Computed values

Calculations on ZnIn₂TiO₆ (space group #146) (-3% [0001] uniaxial strain) with r2SCANh yield a calculated bandgap energy of 3.75 eV.

With HSE06+D3(BJ), we obtain for HfSn2S4Se2 (space group P-3m1) a calculated bandgap energy of 1.49 eV.

With vdW-DF3-opt1, we obtain for Cs₂KInCl₆ (space group #148) a calculated bandgap energy of 3.61 eV.

With r2SCAN, we obtain for Cu5InGe (space group P4/mmm) a calculated bandgap energy of 0.00 eV.